First-principles data

iridium interstitial in amorphous HfO₂, q = +1, average of the lowest-energy sites of the cells
functional: r2SCAN
remark: this method missed its lab check; a learned potential made the glass
minimum interatomic distance to Ir: 2.02 Å